InSbSSe2 (space group P3m1), +1% uniaxial strain along [11-20], other dimensions held by M05-2X → theoretical min. direct gap 2.867 eV, median of the energy distribution of optical transitions 5.873 eV
Pb2Sn2HgS5 (space group Cm) by HSE06 → shortest S–X distance (X in the first shell) 2.372 angstrom, first-shell S bond distance (max.) 3.145 angstrom
BeSe2 (space group Pnnm), P = 2 GPa by PBEsol → mean atomic volume 16.8 Å³ per atom
Ga4Al2N3AsP2 (space group R3), under biaxial strain of +1.6% in the (0001) plane by MACE-MPA-0 (machine-learned potential) → mean atomic volume 16.1 Å³ per atom